[PBEsol] F interstitial at the (112)[1-10] symmetric tilt GB in C11b WSi2, one segregated atom for every 0.82 nm² of boundary (remark: not checked against measurements): segregation energy at the most stable site, relative to an interstitial site in bulk WSi2 (negative = favourable) = -3.29 eV
[rev-vdW-DF2 on r2SCAN+rVV10 geometries] non-crystalline HfAl2O5, one He atom, lowest-energy site in one cell, centered 2.44 Å from the nearest atom of the pristine glass, shortest contact He–O 2.51 Å (remark: not checked against measurements; a learned potential made the glass): solution energy (relative to the free gas, negative if bound) = 0.19 eV
[ωB97M-V/SMD//B3LYP-D4 with no outer waters] [TiF4(H2O)2]⁻ in aqueous solution, octahedral, S = 1/2: Ti IAO atomic charge = 1.44 e, average IAO charge per F ligand = -0.67 e, mean IAO charge of the aqua ligands = 0.11 e, IAO partial charge of the most positively charged hydrogen atom = 0.427 e, spin population ρs(Ti) = 0.94
[a collision-limit estimate on ωB97M(2)//PBE0-D3(BJ)] the gas-phase reaction IrCp(CO)(OH2) → IrCp(OH2) + CO (remark: not checked against measurements): log10 of the upper limit to the high-pressure-limit rate constant (s⁻¹) at 200 °C = -12.5, log10 of the upper limit to the high-pressure-limit rate constant (s⁻¹) at 300 °C = -7.0, log10 of the upper limit to the high-pressure-limit rate constant (s⁻¹) at 400 °C = -3.2